Calculations on In8TeSSe6 [Cm] ((100) in-plane biaxial strain of -1.6%) with DFT-r2SCAN yield a harmonic mean of the directional hole effective masses of 0.285 mₑ.

Calculations on Pb2SbNbO6 [Amm2] ((001) in-plane biaxial strain of +2.4%) with DFT-PBE (remark: doubtful) yield a harmonic mean of the directional hole effective masses of 1.095 mₑ.

With DFT-r2SCAN, we obtain for GeTiO4 [F-43m] (remark: doubtful) a harmonic mean of the directional hole effective masses of 2.287 mₑ.

With DFT-PBE, we obtain for orthorhombic Ta3N5 ((001) in-plane biaxial strain of -1.2%) a harmonic mean of the directional hole effective masses of 0.535 mₑ, an E_strain of 5.919 meV atom⁻¹ and a half-trace of the in-plane stress tensor (compression negative) of -6.034 GPa.

With DFT-PBE, we obtain for ScLuGa2O6 [P-3m1] (using the ScLuAl2O6 cell parameters) a harmonic mean of the directional hole effective masses of 1.068 mₑ.

With DFT-PBEsol, we obtain for RbLiTa2O6 [R32] (external pressure of 10 GPa) a harmonic mean of the directional hole effective masses of 1.557 mₑ.

With DFT-PBE, we obtain for SrCaZr2O6 [Cmmm] (on the lattice of BaCaZr2O6) a harmonic mean of the directional hole effective masses of 1.326 mₑ.

Calculations on thortveitite-type Sc2Si2O7 ((001) in-plane biaxial strain of +3%) with GLLB-SC yield a harmonic mean of the directional hole effective masses of 2.537 mₑ.

Calculations on SrCeO3 [P3m1] ((0001) in-plane biaxial strain of -2%) with DFT-PBEsol (remark: doubtful) yield a harmonic mean of the directional hole effective masses of 4.197 mₑ.

With rev-vdW-DF2, we obtain for Ga2PBr [R3m] a harmonic mean of the directional hole effective masses of 0.609 mₑ.

With DFT-PBEsol, we obtain for SnGeO4 [P321] (external pressure of 0.5 GPa) a harmonic mean of the directional hole effective masses of 1.451 mₑ.

With DFT-PBEsol, we obtain for ScYSi2O7 [C2] (remark: doubtful) a harmonic mean of the directional hole effective masses of 2.395 mₑ.

With WC, we obtain for A-La2O3 ((0001) in-plane biaxial strain of -2%) a harmonic mean of the directional hole effective masses of 1.319 mₑ.

Calculations on PbZnSeTe [R3m] with GLLB-SC yield a harmonic mean of the directional hole effective masses of 0.627 mₑ.

With DFT-r2SCAN, we obtain for BaSrTi2O6 [P4/mmm] (+4.5% shear strain between [110] and [001]) (remark: doubtful) a harmonic mean of the directional hole effective masses of 1.208 mₑ.

With DFT-PBEsol, we obtain for Na2LiS3 [Amm2] a harmonic mean of the directional hole effective masses of 0.871 mₑ.

With GLLB-SC, we obtain for Li2TaNbO6 [R-3] a harmonic mean of the directional hole effective masses of 2.119 mₑ.

With DFT-PBEsol, we obtain for Hf3ZrO8 [P-42m] (remark: doubtful) a harmonic mean of the directional hole effective masses of 1.711 mₑ.

With rSCAN, we obtain for Ga3AlP4 [P3m1] (+2% [0001] uniaxial strain) a harmonic mean of the directional hole effective masses of 0.296 mₑ, an E_strain of 4.524 meV atom⁻¹ and a uniaxial stress (+ tensile, − compressive) of 3.565 GPa.

Calculations on CdSb2TiS6 [R3] with DFT-PBEsol yield a harmonic mean of the directional hole effective masses of 0.586 mₑ.

Calculations on CdZnIn4O8 [F-43m] with PBE+D3 (remark: doubtful) yield a harmonic mean of the directional hole effective masses of 4.044 mₑ.

With SCAN, we obtain for Be4SeS3 [P-43m] a harmonic mean of the directional hole effective masses of 0.435 mₑ.

With DFT (LDA), we obtain for Mg3Zn2O5 [R-3m] a harmonic mean of the directional hole effective masses of 1.176 mₑ.

Calculations on Na5LiS6 [Amm2] with DFT-PBE yield a harmonic mean of the directional hole effective masses of 0.964 mₑ.